DFT-HSE06 run on RbAlBr5Cl (space group P1) (remark: doubtful: it includes the strain energy of another functional's geometry) finished: energy of mixing from RbAlBr6 and RbAlCl6 in the P1 structure = -21.20 meV/atom
vdW-DF3-opt1 run on RbAlBrCl5 (space group P1, no. 1) finished: energy of mixing from RbAlBr6 and RbAlCl6 in the P1 structure = -53.26 meV/atom